Calculated properties

Task: estimate the MACE-MPA-0 (machine-learned potential) result for orthorhombic Hf$_2$SiGeO$_8$ (Immm) (remark: doubtful: the cell and its end members may not have kept one structure).
Answer: formation energy referenced to the Cmmm phases of HfSiO$_4$ and HfGeO$_4$ 1.320 meV atom⁻¹